| Crystal | Symmetry | Case | Functional | Remark | Result |
|---|---|---|---|---|---|
| Ba2InO3Br | P4/nmm | neutral O vacancy (next to 1 In), 28-atom cell, from the pure elements | hybrid DFT (HSE06) | - | E_form 4.34 eV |
| FePd2Zn | #123 | (110) surface, 5.9 Å film | SevenNet-l3i5 (machine-learned potential) | - | surface energy 1.38 J/m^2 |
| zinc-blende InSb | #216 | rhodium atom occupying an indium lattice site (Rh_{In}), 1 in 16 | SOGGA11 | doubtful | substitution energy 0.61 eV |
| Ir2Cu3Al5 | #12 | palladium atom occupying a copper lattice site (Pd_{Cu}) (10-fold site), 1 in 12 | DFT-LDA | - | electronic DOS in a window of about ±0.4 eV centered on the Fermi energy 0.304 states/eV per atom |